Task: estimate the r²SCAN result for La3Co4Si4 (space group Immm).
Answer: G-modulus 43 GPa and Young's modulus E 112 GPa

Task: estimate the r²SCAN+U result for ZrW7Si16O48 (space group C2, No. 5).
Answer: G-modulus 39 GPa and Young's modulus E 104 GPa

Q: What does r²SCAN+rVV10 give for CsAuTe2Se (space group C2/c)?
A: The G-modulus is 6 GPa and the Young's modulus E is 17 GPa.

Q: What does r²SCAN give for rhodium diantimonide (space group P21/c, No. 14)?
A: The G-modulus is 68 GPa and the Young's modulus E is 171 GPa.

Task: estimate the r²SCAN result for Ti8Mo2Os (space group C2/m, No. 12).
Answer: G-modulus 60 GPa and Young's modulus E 160 GPa

Task: estimate the r²SCAN result for Y2ZnSi3 (space group Imm2).
Answer: G-modulus 65 GPa and Young's modulus E 159 GPa

Task: estimate the r²SCAN result for antiperovskite Sc3AlC.
Answer: G-modulus 91 GPa and Young's modulus E 212 GPa

Task: estimate the r²SCAN result for Co25Ru4 (space group I-43m).
Answer: G-modulus 81 GPa and Young's modulus E 218 GPa

Q: What does r²SCAN+U give for Tl2Ni3F8 (space group C2/m, No. 12)?
A: The G-modulus is 13 GPa and the Young's modulus E is 35 GPa.

Q: What does r²SCAN give for BiGeTe3 (space group R-3, No. 148)?
A: The G-modulus is 10 GPa and the Young's modulus E is 25 GPa.

Task: estimate the r²SCAN+rVV10 result for MgIn2N2 (space group R-3m, No. 166).
Answer: G-modulus 65 GPa and Young's modulus E 164 GPa

Q: What does r²SCAN+U give for Ba3VO5 (space group I4/mcm, No. 140)?
A: The G-modulus is 35 GPa and the Young's modulus E is 92 GPa.

Q: What does r²SCAN give for AgCuInGaTe4 (space group I-4)?
A: The G-modulus is 20 GPa and the Young's modulus E is 52 GPa.

Q: What does r²SCAN+U give for LaMn3Ga4O12 (space group Im-3, No. 204)?
A: The G-modulus is 109 GPa and the Young's modulus E is 280 GPa.

Q: What does r²SCAN+rVV10 give for NaLuO2 (space group R-3m, No. 166)?
A: The G-modulus is 69 GPa and the Young's modulus E is 169 GPa.

Task: estimate the r²SCAN result for Sr3Ag4Zn4 (space group Immm, No. 71).
Answer: G-modulus 15 GPa and Young's modulus E 41 GPa